First-principles data

| Formula | Symmetry | Case | Theory | Remark | Result | experiment |
|---|---|---|---|---|---|---|
| orthorhombic Ta3MoSi2 | Fmm2 | - | HSE06 | - | DOS near EF (about ±0.2 eV) 0.568 states/eV per atom | - |
| cubic Hf3VN | Pm-3m | - | HSE06 | doubtful: a missing or small moment may come from starting with too little spin, or none | DOS near EF (about ±0.2 eV) 0.471 states/eV per atom | - |
| tetragonal CuRh3 | P4/mmm | with the lattice vectors of IrRh3 | PBEsol | - | DOS near EF (about ±0.2 eV) 1.109 states/eV per atom; Fermi-surface average of vF 3.622 10⁵ m/s; Drude ħω_p (rms average over x, y and z) 6.395 eV; ab-plane unscreened plasma frequency 6.750 eV; Drude plasma energy ħω_p along the c axis 5.618 eV; ρ × λ (directional average) 6.113 10⁻¹⁶ Ω m² | - |
| MgNiPtZn | F-43m | - | PBEsol | - | DOS near EF (about ±0.2 eV) 0.470 states/eV per atom; Fermi-surface average of vF 5.463 10⁵ m/s; Drude ħω_p (rms average over x, y and z) 6.090 eV; ρ × λ (directional average) 9.270 10⁻¹⁶ Ω m² | - |
| cubic CdHf3N4 | Pm-3m | - | WC | - | DOS near EF (about ±0.2 eV) 0.162 states/eV per atom | - |
| monoclinic ordered Ta0.5Nb0.5W | Pm | - | HSE12s | - | DOS near EF (about ±0.2 eV) 0.676 states/eV per atom; Fermi-surface average of vF 5.697 10⁵ m/s | - |
| rocksalt HfN | Fm-3m | +1% (111) biaxial strain | LDA | - | DOS near EF (about ±0.2 eV) 0.292 states/eV per atom; Fermi-surface average of vF 11.10 10⁵ m/s; energy relative to the unstrained structure 3.362 meV per atom; avg. in-plane stress (+ = tension) 4.950 GPa | - |
| calcium-intercalated graphite (CaC6) | - | - | HSE06 | - | DOS near EF (about ±0.2 eV) 0.177 states/eV per atom | - |
| L12 FePt3 | Pm-3m | -0.8% biaxial strain in the (001) plane | PBEsol | not the ground state | DOS near EF (about ±0.2 eV) 1.174 states/eV per atom; Fermi-surface average of vF 3.082 10⁵ m/s; DOS spin polarization near EF -41.47 %; largest local spin magnetic moment μ_spin 3.255 Bohr magnetons; energy relative to the unstrained structure 1.984 meV per atom; avg. in-plane stress (+ = tension) -2.768 GPa | unstrained FePt3 (Pm-3m): ordered moment 3.3 μB (for Fe) |
| tetragonal YCuNiB2C | I-4m2 | - | PBEsol | - | DOS near EF (about ±0.2 eV) 0.480 states/eV per atom; G_VRH 79.00 GPa; E_VRH 207.0 GPa; stiffness matrix element C11 276.8 GPa; stiffness matrix element C12 154.8 GPa; stiffness matrix element C13 118.4 GPa | - |
| cubic LiAg2Si | Fm-3m | - | rev-vdW-DF2 | - | DOS near EF (about ±0.2 eV) 0.242 states/eV per atom; Fermi-surface average of vF 10.94 10⁵ m/s | - |
| cubic IrPdSi | F-43m | - | LDA+SOC | - | DOS near EF (about ±0.2 eV) 0.367 states/eV per atom | - |